{"compound": "AuAlSnTe4", "space_group": "I-4", "system": "temperature: 300", "method": "r2SCAN+rVV10", "LTC in the direction of easiest heat flow at 300 K from the phonon Boltzmann equation at the r2SCAN level [W/m·K]": 0.94, "average lattice thermal conductivity κ_L at 300 K without isotope scattering (Boltzmann transport equation, r2SCAN) [W/m·K]": 0.88, "four-phonon contribution to the total scattering rate of heat-carrying phonons at 300 K (BTE, r2SCAN) [%]": 21.8, "phonon mean free path at 50% cumulative lattice thermal conductivity at 300 K (BTE, r2SCAN) [nm]": 48.8, "BTE-calculated LTC along the a axis at 300 K using r2SCAN [W/m·K]": 0.94, "b-axis κ_l at T = 300 K obtained by solving the BTE with the r²SCAN functional [W/m·K]": 0.94}
{"compound": "scandium trialuminide", "space_group": "R-3m", "experimental value": "ScAl3 (Pm-3m): density 3.032 g/cm³ (X-ray density)", "method": "DFT-r2SCAN", "D_calc [g/cm3]": 3.06, "energy above the lowest-energy combination of other phases [meV/atom]": 11, "cohesion energy [eV per atom]": 4.17, "density of states at the Fermi level [per eV per atom]": 0.30}
{"compound": "Sn5Te7", "space_group": "C2/m", "method": "r2SCAN+rVV10", "shear modulus G [GPa]": 13, "Young's modulus of elasticity [GPa]": 35}
{"compound": "Tl2Hg2CdS4", "space_group": "Pbcn", "system": "temperature: 300", "method": "Boltzmann equation in PET-MAD, on a structure that the potential relaxed and DFT didn't", "phonon ⟨Γ/ω⟩ at 300 K (MLIP, BTE) [%]": 12.25}
{"compound": "Pd2AuBe3", "space_group": "P-3m1", "method": "DFT-r2SCAN", "K_0 [GPa]": 176}
{"compound": "CsZn2Bi2", "space_group": "I4/mmm", "method": "DFT-r2SCAN", "total magnetic moment per atom [μB/atom]": 0.00}
{"compound": "K2B2S5", "space_group": "Pbcn", "system": "temperature: 300", "method": "DFT-r2SCAN", "LTC in the direction of easiest heat flow at 300 K from the phonon Boltzmann equation at the r2SCAN level [W/m·K]": 0.50, "average lattice thermal conductivity κ_L at 300 K without isotope scattering (Boltzmann transport equation, r2SCAN) [W/m·K]": 0.48, "four-phonon contribution to the total scattering rate of heat-carrying phonons at 300 K (BTE, r2SCAN) [%]": 22.7, "phonon mean free path at 50% cumulative lattice thermal conductivity at 300 K (BTE, r2SCAN) [nm]": 6.6, "BTE-calculated LTC along the a axis at 300 K using r2SCAN [W/m·K]": 0.46, "b-axis κ_l at T = 300 K obtained by solving the BTE with the r²SCAN functional [W/m·K]": 0.50}
{"compound": "Ra2SiO4", "space_group": "Pnma", "method": "DD-RSH-CAM with spin-orbit coupling", "calculated band-gap energy [eV]": 7.40}